Formula	Method	log10 of the hole concentration in cm⁻³	Acceptor level measured from the valence-band edge [eV]	log10 of the compensating charge concentration in cm⁻³	Dopant chemical potential relative to saturation [eV]
10^17.05 cm⁻³ Li-doped ZnTe from growth at 720 °C and anion share 1	VASP (PBEsol with hybrid band edges)	17.16	0.0447	15.1	-0.712